Computed values

Q: What does PET-OMat-S (machine-learned potential) give for cubic intermetallic TaCo2Al (space group #225) (+0.5% biaxial strain in the (001) plane)?
A: The strain energy Es is 0.611 meV per atom and the average of the two in-plane principal stresses (tension taken as positive) is 1.556 GPa.

Task: estimate the revPBE0 result for rhombohedral Zn3Al2S5Se (space group #146) (+1% biaxial strain in the (0001) plane).
Answer: calculated minimum vertical band gap 4.120 eV and median of the energy distribution of optical transitions 8.222 eV